1. AlC2SbZr4 (P-6m2), point defect Al_Sb^{0}, periodic cell with 32 atoms: HISS density of states within about 0.4 eV of the Fermi energy 0.289 states/eV per atom
2. GeSi2Sn3 (Cm), point defect As_Sn (site 2 of 6), 1-in-18 replacement: HSE06 (remark: doubtful) ΔE_sub 0.79 eV
3. Al2GaInO6 (C2/c), (001) surface, slab thickness = 10.4 Å: rMS-RPBEl calculated energy band gap 2.04 eV
4. FrH2Na (P4/nmm), point defect V_Na^{0}, periodic cell with 32 atoms: r²SCAN (remark: doubtful: the cell's symmetry or starting geometry may have kept it from a lower structure) average nearest-neighbor outward relaxation at the defect site 0.313 Å, maximum host-atom displacement 0.400 Å